crystal  space group  case  method  result
triclinic Al$_2$Ag$_5$  #2  -  N12  electronic density of states near the Fermi level (within about 0.4 eV) 0.279 states/eV per atom
Hf3Zr4VN8  R-3m  -  r2SCAN meta-GGA  electronic density of states near the Fermi level (within about 0.4 eV) 0.274 states/eV per atom; spin polarisation in the vicinity of the Fermi level -6.83 %; maximum spin magnetic moment on a single atom 1.900 μ_B
Nb4O5  P42/nmc  Bi substituting for Nb, 1 in 16  AM05  electronic density of states near the Fermi level (within about 0.4 eV) 0.344 states/eV per atom
tetragonal SnSc$_8$Sb$_5$  #82  neutral Ar$_{\mathrm{i}}$ defect, 28 atoms per supercell  DFT (PBEsol)  electronic density of states near the Fermi level (within about 0.4 eV) 0.828 states/eV per atom